DFT (PBE) run on stannite SnCdCu2S4 in I-42m, No. 121, on the lattice of Cu2ZnSnS4 finished: average nearest-neighbor distance ⟨d_NN⟩ = 2.324 angstrom, average Cd-site bond length (4 nearest neighbors) = 2.513 angstrom
PBE+D3(BJ) run on trigonal Sn2TiS2Se4 in P3m1, No. 156, +2% uniaxial strain along [11-20], other dimensions held finished: average nearest-neighbor distance ⟨d_NN⟩ = 2.617 angstrom, minimum distance from S to its nearest neighbors = 2.580 angstrom, d_max from S to its first coordination shell = 2.605 angstrom
DFT (PBEsol) run on trigonal Zn3CdS4 in P3m1, No. 156, +3% biaxial strain in the (0001) plane, other dimensions held finished: average nearest-neighbor distance ⟨d_NN⟩ = 2.372 angstrom, minimum distance from S to its nearest neighbors = 2.338 angstrom, d_max from S to its first coordination shell = 2.548 angstrom
DFT (PBE) run on GaAl2Sb3 in Imm2, +2% uniaxial strain along [010], other dimensions held finished: average nearest-neighbor distance ⟨d_NN⟩ = 2.706 angstrom, minimum distance from Ga to its nearest neighbors = 2.704 angstrom, d_max from Ga to its first coordination shell = 2.720 angstrom
PBE+D3(BJ) run on trigonal NbZrHf2S8 in P-3m1, No. 164, -3% biaxial strain in the (0001) plane, other dimensions held finished: average nearest-neighbor distance ⟨d_NN⟩ = 2.501 angstrom, minimum distance from Zr to its nearest neighbors = 2.517 angstrom, d_max from Zr to its first coordination shell = 2.517 angstrom
DFT (PBEsol) run on rhombohedral V2CSi in R-3m, No. 166, on the lattice of Nb2CSi finished: average nearest-neighbor distance ⟨d_NN⟩ = 2.278 angstrom, average V-site bond length (3 nearest neighbors) = 2.075 angstrom
DFT (r2SCAN) run on hexagonal SnCu3 in P63/mmc, No. 194, +3% uniaxial strain along [1-100], other dimensions held finished: average nearest-neighbor distance ⟨d_NN⟩ = 2.624 angstrom, minimum distance from Sn to its nearest neighbors = 2.740 angstrom, d_max from Sn to its first coordination shell = 2.833 angstrom
DFT (r2SCAN) run on cubic perovskite TiBaO3, -3.6% uniaxial strain along [110], other dimensions held finished: average nearest-neighbor distance ⟨d_NN⟩ = 2.121 angstrom, minimum distance from Ba to its nearest neighbors = 2.723 angstrom, d_max from Ba to its first coordination shell = 2.824 angstrom